amorphous In2O3, O atom (bonded to 4 In at 2.13 to 2.30 Å), defect-free, quenched sample 6
functional: LAK on r2SCAN geometries
remark: such values missed their lab check; a learned potential made the glass
oxygen-17 quadrupolar coupling C_Q: 2.49 MHz

H interstitial in 4:1:1 (In:Sn:Zn) amorphous In-Sn-Zn oxide, EF at the CBM, referenced to ½H2
functional: HISS
remark: a learned potential made the glass; not checked against measurements; some of its traps are shallow in r2SCAN, and may ionise in a larger cell
formation energy spread (1σ) over sites at charge -1: 0.55 eV

amorphous Ga-Zn-O with Ga:Zn = 2:1, Zn atom (with a share of the trapped electrons; neighbours O at 1.98, 2.04 and 2.09 Å; nearest metal Ga at 2.35 Å; 1.25 Å from the defect) at an O vacancy with one H 4.1 Å away (charge -1; as H on metal; the missing O was bonded to 2 Ga and 1 Zn; the metals nearest to the vacant site are Zn at 1.3 Å, Ga at 1.4 Å, Ga at 2.5 Å, Ga at 3.3 Å and Ga at 3.7 Å)
functional: HSE06 on r2SCAN geometries
remark: such values missed their lab check; a learned potential made the glass; metals trap two of the electrons; includes a lasting rearrangement of the glass
⁶⁷Zn quadrupolar coupling constant C_Q: -27.5 MHz
electric field gradient asymmetry parameter: 0.33

amorphous In-Zn-O with In:Zn = 1:5, Zn atom (bonded to 4 O; 3.73 Å from the defect) at an O vacancy (charge 0; the missing O was bonded to 1 In and 3 Zn; nearest metals In at 2.1 Å, Zn at 2.2 Å, Zn at 2.5 Å, Zn at 2.7 Å and Zn at 3.1 Å)
functional: r²SCAN
remark: such values missed their lab check; a learned potential made the glass; it may ionize in a larger cell
⁶⁷Zn quadrupolar coupling constant C_Q: 26.4 MHz
electric field gradient asymmetry parameter: 0.41

BN (F-43m), C on B's site next to interstitial H, charge -1, spin 1/2, about Cs symmetry
functional: PBEsol on HSE06 geometries
remark: this charge is never the stable one
spin population summed over all B atoms: 0.25 electrons
spin population summed over all C atoms: 0.34 electrons
spin population summed over all H atoms: 0.02 electrons
spin population summed over all N atoms: 0.40 electrons

oxygen interstitial (O_i) in the vicinity of the SiO2–4H-SiC(11-20) interface, on the a-SiO2 side, 1.0 Å from interface 2, bonds to Si: 2 at charge +2, 2 at charge -2
functional: HISS
remark: one site in one model; includes a wider rearrangement of the stack; its rebonding leaves an atom further out short of a bond; the defect moves or rebonds away from this site; its depth differs with its charge; the same calculation in HSE06 missed its lab check
spacing of the (q/q−1) and (q+1/q) charge transition levels, U_eff = ε(q/q−1) − ε(q+1/q), at q = 0: 1.27 eV

monoclinic HfO2 (P21/c, No. 14), La–Li defect pair (La(Hf)–Li(i)), most stable configuration of each charge state
functional: r²SCAN
remark: not checked against measurements
relaxation volume in charge state +1 with the Fermi level at the valence band maximum: 19.5 Å³
relaxation volume of the defect with charge +1, electron chemical potential at the CBM: 20.3 Å³

bare wurtzite ZnO(10-10), reaction SiCl3* → SiCl2* + Cl* (further dissociation; following Si2Cl6 → SiCl3* + SiCl3*; the grafted Si is bonded to one O of the surface; SiCl3 = trichlorosilyl), 1.34 nm² cell
functional: transition-state theory on r2SCAN+rVV10
remark: not checked against measurements
common logarithm of the reaction rate constant over the barrier (s⁻¹) at T = 100 °C: 6.5
common logarithm of the reaction rate constant over the barrier (s⁻¹) at T = 200 °C: 7.8
common logarithm of the reaction rate constant over the barrier (s⁻¹) at T = 300 °C: 8.6
common logarithm of the reaction rate constant over the barrier (s⁻¹) at T = 400 °C: 9.2

a-In–Ga–Zn–O with cation ratio In:Ga:Zn = 1:4:1, O atom (bonded to 1 Ga and 2 Zn; to 2 Ga and 2 Zn without the defect; 1.75 Å from the defect) at an O vacancy (charge +2; the missing O was bonded to 2 Ga and 2 Zn; nearest metals Ga at 2.0 Å, Zn at 2.4 Å, Ga at 2.8 Å, Zn at 2.9 Å and Zn at 3.3 Å)
functional: LAK on r2SCAN geometries
remark: such values missed their lab check; a learned potential made the glass
oxygen-17 quadrupolar coupling C_Q: -5.21 MHz

Ga7AlAs8 (F-43m), Nb on Ga's site, an ordered alloy, on the 4a site with 4 As neighbours at a mean 2.46 Å
functional: DD-RSH-CAM
remark: spin-orbit coupling matters here, and is left out; less sure for a partly filled d or f shell
(+1/0) charge transition level above the VBM: 0.34 eV
(+1/0) charge transition level below the CBM: 1.36 eV

hexagonal La2O3 (P-3m1, No. 164), F–Zr defect pair (F(O)–Zr(La)), charge -1, spin 1/2, on the O site with 6 La at a mean 2.73 Å, about C1 symmetry, nucleus: La with 7 O at 2.31 to 2.78 Å, 6.68 Å from the atom with the most spin
functional: PBEsol on HSE06 geometries
remark: the cell is far too small for this state
spin-up minus spin-down electron count in the atom's Voronoi cell: 0.006 electrons

reaction Cu(P(CH3)3)Cp(g) + 2 [AlH(CH3)2]2(g) → CuAl(s) + Al(CH3)2Cp(g) + 2 Al(CH3)3(g) + P(CH3)3(g) + 2 H2(g)
functional: rev-vdW-DF2
remark: this method missed its lab check, putting depositions too far uphill
reaction energy (electronic): 0.20 eV
ΔrG at 200 °C, pi = 1 bar for every gas: -1.93 eV
ΔrG at 300 °C, pi = 1 bar for every gas: -2.33 eV
ΔrG at 400 °C, pi = 1 bar for every gas: -2.73 eV

reaction Ir(MeCp)(cod)* → Ir(cyclo[C(CH2)CHCHCHCH])(cod)* + H* on Ir(111) precovered with 5.6 CO per nm², 1.61 nm² cell, cod: 1,5-cyclooctadiene
functional: harmonic transition-state theory on optB88-vdW//rev-vdW-DF2
remark: the same calculation in rev-vdW-DF2 missed its lab check on clean surfaces' barriers; any barrier to entering the layer is left out; may be too fast, as any rise to the separated fragments isn't counted
log10 of the reactive sticking probability at 300 °C, assuming no blocking by the layer: -1.1

TiN (Fm-3m), Cr on Ti's site, rich limits set by the pure elements or spontaneous vacancies, ignoring other compounds
functional: r²SCAN
remark: not checked against measurements
heat of solution of bulk chromium at the Ti-rich limit: 1.58 eV
heat of solution of bulk chromium at the N-rich limit: -0.63 eV

InGaZnO4 quenched into the amorphous state at 3 K ps⁻¹, O atom (neighbours Ga at 1.92 Å (which has 5 O), Zn at 1.97 Å (3 O), In at 2.30 Å (5 O), In at 2.37 Å (6 O); 3.67 Å from the defect) at an O vacancy (charge +2; the missing O was bonded to 1 In, 1 Ga and 1 Zn; nearest metals Zn at 2.3 Å, Zn at 2.8 Å, Ga at 3.0 Å, Ga at 3.0 Å and In at 3.2 Å), 1 eV smearing, energy calibration from the experimental ZnO peak position
functional: r2SCAN with a full core hole
remark: not checked against measurements; a learned potential made the glass
σ_peak (O K-edge absorption, 1st of 3 peaks): 1.60 Mb
O K-edge XAS peak cross-section (peak 2 of 3): 0.75 Mb
O K-edge XANES intensity at the top of peak 3 of 3 (as a cross section): 0.38 Mb

bare rutile TiO2(110), ordered monolayer of the carboxylic acid C7HF5O2 (R-COOH → RCOO* + H*, R = pentafluorophenyl, H* on a surface anion), 3.49 molecules per nm², 2 per cell
functional: rev-vdW-DF2
remark: this kind of calculation missed its lab check; sensitive to the slab's thickness
film thickness from the topmost atom of the uncoated substrate to the topmost atom of the monolayer, ignoring hydrogen: 6.8 angstrom

phosphosilicate glass with one P to eight Si (modelled as Si32P4O74), reaction P=O + H2 → P(H)-OH of one molecule with one P=O bond, at one 1.45 Å bond picked as typical, with the attacked P bonded to O at 1.45, O at 1.57, O at 1.58 and O at 1.58 Å, and the double bond's O to 1 P
functional: r2SCAN+rVV10
remark: this method missed its lab check on reaction energies; the glass is a bond-switching model
G(products) − G(reactants) at 25 °C with each gas at 1 bar: 1.16 eV
G(products) − G(reactants) at 400 °C with each gas at 1 bar: 1.66 eV
G(products) − G(reactants) at 900 °C with each gas at 1 bar: 2.34 eV

amorphous In-Ga-Zn oxide (In:Ga:Zn = 1:1:4), O atom (neighbours Ga at 1.89 Å (which has 4 O), Zn at 1.97 Å (4 O), Zn at 2.06 Å (4 O), Zn at 2.08 Å (3 O); 2.61 Å from the defect) at an O vacancy holding one H (charge -1; as H on metal; the missing O was bonded to 2 Ga and 2 Zn; nearest metals Zn at 1.3 Å, Ga at 1.9 Å, Ga at 2.4 Å, Zn at 2.5 Å and Zn at 2.9 Å)
functional: r²SCAN
remark: such values missed their lab check; a learned potential made the glass; metals trap two of the electrons, and in HSE06 such forms are almost never as stable as charge +1
oxygen-17 quadrupolar coupling C_Q: 2.47 MHz
electric field gradient asymmetry parameter: 0.51

Si diffusion along the symmetric tilt grain boundary of hcp Ru with boundary plane (10-12) and tilt axis [1-210]
functional: RPBE
remark: the same calculation in r2SCAN missed its lab check
Em(Si_Ru–V_Ru) along [1-210]: 2.04 eV
Em(Si_Ru–V_Ru) along [10-1-1]: 2.56 eV
Em^[1-210] (Si interstitial/interstitialcy): 0.77 eV

H interstitial in 1:2:4 (Al:Sn:Zn) amorphous Al-Sn-Zn oxide, averaged over sites
functional: HISS
remark: a learned potential made the glass; not checked against measurements
lowest one-hop O–O proton transfer barrier, q = +1: 0.67 eV

erbium-doped Hf0.5Zr0.5O2, monoclinic P21/c polymorph, 6.25% cation-site substitution, 1.56% of O sites vacant as compensation, εxx = εyy = -2% referred to the polar phase's (001) plane, this phase's own lowest-energy orientation, one SQS realization, Hf15Zr15Er2O63
functional: r2SCAN+rVV10
mean Bader net atomic charge on erbium: 2.19 e

excess sulfur atom in a-WN, no ZPVE, mean of per-cell values
functional: RPBE on rescaled r2SCAN geometries
remark: not checked against measurements; an unconverged hop may be higher; for H in metallic glasses such barriers are mostly above the measured ones; a learned potential made the glass
Ea,perm (per atom, vs. triplet S2 gas): 3.83 eV

C_O defect near the interface between amorphous SiO2 and the amorphous InGaZnO4 beneath it, distance from interface 2 into the amorphous InGaZnO4: 6.4 Å
functional: HISS
remark: one site in one model; one charge is only metastable; the glass itself may hold the carrier; includes a wider rearrangement of the stack; an unsure charge correction; the same calculation in HSE06 missed its lab check
ε(+4/+2) − E_VBM, a-InGaZnO4: 3.59 eV

adsorbate-free Al(111), surface Al atom (bonded to 9 Al, and to W of the adsorbate; 0.2 Å above the adsorbate-free surface's top heavy atom) beside the adsorbed product of the step W(CO)5* → W(CO)4* + CO* (earlier: W(CO)6 dissociates at its bond to CO), θ = 0.91 nm⁻²
functional: r2SCAN on r2SCAN+rVV10 geometries
remark: the product may have lower forms
Al Bader charge (ground state): 0.14 e
Bader charge on Al in the core-hole state, including the charge of the hole: -1.09 e

an O vacancy in amorphous In-Ga-Zn oxide (In:Ga:Zn = 1:3:2), 168-atom sample no. 1
functional: HSE06 + transition-state theory with r2SCAN prefactors
remark: a learned potential made the glass; not checked against measurements; corrected for the glass's own relaxation
lg(D / cm² s⁻¹) at 100 °C for q = +2: -22.5
lg(D / cm² s⁻¹) at 200 °C for q = +2: -18.1
lg(D / cm² s⁻¹) at 300 °C for q = +2: -15.2
lg(D / cm² s⁻¹) at 400 °C for q = +2: -13.2

a-In–Ga–Zn–O with cation ratio In:Ga:Zn = 1:1:2, Ga atom (bonded to 4 O at 1.82 to 1.86 Å) (the 3rd highest in coupling of 3 such), no defects, quench #7
functional: LAK on r2SCAN geometries
remark: such values missed their lab check; a learned potential made the glass
⁷¹Ga quadrupolar coupling constant C_Q: -14.5 MHz

reaction TiCl4(g) + 3 SiH3CH3(g) → TiSi(s) + 2 SiCl2(g) + 3 H2(g) + 3 CH4(g)
functional: RPBE//rev-vdW-DF2
remark: this method missed its lab check, putting depositions too far uphill
reaction energy (electronic): 2.04 eV
ΔrG at 200 °C, pi = 1 bar for every gas: -0.21 eV
ΔrG at 300 °C, pi = 1 bar for every gas: -0.67 eV
ΔrG at 400 °C, pi = 1 bar for every gas: -1.12 eV

Hf0.5Zr0.5O2 in the tetragonal P42/nmc phase with 6.25% yttrium and 6.25% tantalum substitution on the cation sublattice, εxx = εyy = 0% referred to the polar phase's (001) plane, this phase's own lowest-energy orientation, one SQS realization, Hf14Zr14Y2Ta2O64
functional: r²SCAN
remark: the same calculation in r2SCAN+rVV10 missed its lab check
energy referenced to the polar Pca21 film: 40.7 meV per formula unit

surface reaction CH3C(CH2)(CH3)N_ads → CH3C(CH2)CH3_ads + N_ads on Mo(110) with 23.2 × 10¹⁴ cm⁻² of preadsorbed B, lateral cell area: 1.12 nm²
functional: rev-vdW-DF2
remark: this method missed its lab check on clean surfaces' barriers
activation energy from the adsorbed reactant: 1.11 eV
ETS − E(separately adsorbed products): 1.39 eV
ΔEa,app (covered − clean), with gas-phase reference states: 0.85 eV

Ge(111):H (1 H per top Ge), etch step (*Ge)GeHF2 → *GeF + GeHF(g) (GeHF leaving), 1.25 nm² slab model
functional: r2SCAN+rVV10
ΔZPE of reaction to the separated products: -0.10 eV

gas-phase ligand-exchange reaction Ta(CH3)Cl4 + Al(CH3)3 → Ta(CH3)2Cl3 + Al(CH3)2Cl
functional: collision-limit rate theory on PW6B95-D3(BJ)//ωB97X-D3(BJ)
remark: not checked against measurements; no saddle was found, and the real rate may be far lower
upper bound on log10(k∞/cm³ molecule⁻¹ s⁻¹) at 100 °C: -9.5
upper bound on log10(k∞/cm³ molecule⁻¹ s⁻¹) at 200 °C: -9.5
upper bound on log10(k∞/cm³ molecule⁻¹ s⁻¹) at 300 °C: -9.5
upper bound on log10(k∞/cm³ molecule⁻¹ s⁻¹) at 400 °C: -9.4

reaction Rh(CH2CHCH2)(CO)2* → Rh(CH2CCH2)(CO)2* + H* on Si-terminated MnP-type RhSi(011) (axes b < a < c) precovered with 7.6 I per nm², lateral cell area: 1.58 nm²
functional: RPBE//rev-vdW-DF2
transition-state energy referenced to the vapor-phase reactant: 3.59 eV